compound; space group; system; method; remark; result
atomic I adsorbed on Ni-terminated δ-Ni2Si(100) (axes b < a < c) precovered with 6.7 I per nm²; -; periodic surface cell of 1.05 square nanometres; optB88-vdW//rev-vdW-DF2; the same calculation in rev-vdW-DF2 missed its lab check on clean surfaces; "surface binding energy of the adsorbate, E_b (negative if bound) -2.17 eV; weakening of adsorption relative to the clean surface (positive if weaker) 0.89 eV"
Si,Ce-codoped polar orthorhombic ZrO2 (Pca2₁) with 6.25% Si and 6.25% Ce on the cation sites; -; fully relaxed (zero stress), one Zr28Si2Ce2O64 SQS realization, single ferroelectric domain, Voigt axes 1 ∥ long lattice vector and 3 ∥ P counted from fluorite; PBEsol; not checked against measurements; "stiffness tensor element c44 62 GPa; stiffness tensor element c55 63 GPa; stiffness tensor element c66 86 GPa"
two-atom system of uncharged Li and C in free space; -; lowest-energy state found, zero impact parameter, as a function of c.m. collision energy; scalar-relativistic CCSD(T); not checked against measurements; "closest-approach distance at 1000 eV 0.135 Å; closest-approach distance at 3000 eV 0.0615 Å"
Pca21-phase HfO2 with silicon on 3.12% of its cation sites and charge-uncompensated vacancies on 3.12% of its O sites; -; zero stress, single Hf31SiO62 SQS, homogeneous polarization switching via the tetragonal phase; r²SCAN+rVV10; "not checked against measurements; the tetragonal structure is distorted"; "polarization reversal barrier 63.2 meV per formula unit; ΔE(reversed − initial), same dopant site occupancy 17.4 meV per formula unit; spontaneous polarisation along c, taken as half the switched charge 51.3 μC cm⁻²"
reaction Ir(EtCp)* → Ir* + (EtCp)* on Ir(211); -; -; optB88-vdW//rev-vdW-DF2; this method puts whole depositions too far uphill; reaction energy for separately adsorbed reactants and products 0.04 eV
SiO2 on 4H-SiC(11-20); -; "C dangling bond (backed by three Si) with added F (charge 0; 0.2 Å into the 4H-SiC from the interface; nearest its centre are C at 0.7 Å, F at 0.7 Å and Si at 2.1 Å) in a stack"; PBEsol on HSE06 geometries; "atoms' shifts narrowly missed their lab check; one small model of the interface"; "defect-induced C 1s BE shift in the initial-state approximation (one atom, 0.7 Å from the defect center) 1.81 eV; defect-induced Si 2p BE shift in the initial-state approximation (one atom, 2.1 Å from the defect center) 0.00 eV; defect-induced Si 2p BE shift in the initial-state approximation (one atom, 2.2 Å from the defect center) -0.02 eV; defect-induced Si 2p BE shift in the initial-state approximation (one atom, 2.3 Å from the defect center) 0.05 eV; defect-induced O 1s BE shift in the initial-state approximation (one atom, 2.6 Å from the defect center) 0.01 eV; defect-induced O 1s BE shift in the initial-state approximation (one atom, 2.8 Å from the defect center) -0.22 eV"
Al7BN8; Cm; Zr(B) center, atomically ordered alloy; DD-RSH-CAM; "less sure for a partly filled d or f shell; a charge may not be stable; the carriers may be the host's own; this method missed its lab check"; "charge-state transition level (0/1-) referenced to the VBM 5.56 eV; charge-state transition level (0/1-) under the CBM 0.35 eV; charge-state transition level (1-/2-) referenced to the VBM 5.57 eV; charge-state transition level (1-/2-) under the CBM 0.35 eV"
ZnInGaO4; R3m; Sb(Zn) center; r²SCAN with HSE06 band edges; a further charge may be stable; "most positive stable charge state 3 e; lowest value of q among the stable charge states 0.00 e"
gas-phase ligand exchange Ru(CH3)Cp(CO)2 + SiH2Cl2 → RuCpCl(CO)2 + SiH2ClCH3; -; -; PW6B95-D3(BJ)//ωB97X-D3(BJ); "not checked against measurements; part of the path wasn't followed, so the barrier may be higher"; singlet TS enthalpy relative to isolated reactants (T = 298 K) 122.6 kJ mol⁻¹
amorphous HfO2 surface with an OH density of 6.7 nm⁻²; -; reaction O-H* + HfI4 → O-HfI3* + HI, 1.19 nm² supercell, gas pressure 10 Pa; transition-state theory on ωB97M-V//r²SCAN+rVV10; "r2SCAN+rVV10 missed its lab check on sticking probabilities; one patch of a glass that a learned potential made; with estimated vibrations"; "log₁₀ of the net reaction rate per surface site (s⁻¹) at 150 °C, side reactions ignored 2.3; log₁₀ of the net reaction rate per surface site (s⁻¹) at 250 °C, side reactions ignored 3.8; log₁₀ of the net reaction rate per surface site (s⁻¹) at 350 °C, side reactions ignored 3.9; log₁₀ of the net reaction rate per surface site (s⁻¹) at 450 °C, side reactions ignored 3.9"
magnesium interstitial in hydrogenated silicon nitride glass (SiN:H), 20 at.% hydrogen; -; charge q = 0, average of all cells; HSE06 on r²SCAN geometries; "not checked against measurements; the glass is a bond-switching model; the guest binds to a flaw of the glass in some cells; a lower path may be missing"; effective migration barrier over 10 Å, measured from the lowest site 3.00 eV
gaseous SbOF2; -; name: difluorooxoantimony; ωB97X-D3(BJ); -; "Sb partial atomic charge (Hirshfeld) 0.70 e; O partial atomic charge (Hirshfeld) -0.20 e; Hirshfeld atomic charge of each F -0.25 e; integrated spin density on the Sb atom (Hirshfeld partitioning) 0.06; integrated spin density on the O atom (Hirshfeld partitioning) 0.92; Hirshfeld spin population on each F atom 0.01"